Calculated properties

Task: estimate the LAK on r2SCAN geometries result for an O atom (neighbours Zn at 1.90 Å (which has 4 O), In at 2.07 Å (5 O), In at 2.08 Å (4 O); 2.48 Å from the defect) at an O vacancy holding two H (charge +1; as two H on metals; the missing O was bonded to 2 In and 1 Ga; nearest metals Ga at 1.7 Å, In at 2.0 Å, In at 2.4 Å, Ga at 3.3 Å and Zn at 3.9 Å) in InGaZnO4 (amorphous, low density, 4.75 g/cm³) (remark: a learned potential made the glass; the structure isn't a minimum in HSE06; this form is never the stable one in HSE06).
Answer: isotropic ¹⁷O hyperfine coupling -39.3 MHz, principal ¹⁷O hyperfine value (smallest in size) -30.4 MHz, principal ¹⁷O hyperfine value (middle in size) -31.2 MHz and principal ¹⁷O hyperfine value (largest in size) -56.2 MHz